formula  case  theory  remark  segregation energy from a substitutional site in bulk Mo (negative if bound) [eV]
silicon at the Σ7 (321)[-111] symmetric tilt grain boundary in body-centered cubic molybdenum  substituting for Mo 1.8 Å from the boundary plane, one solute atom per 0.93 nm²  DFT (r2SCAN)  this method missed its lab check  -0.92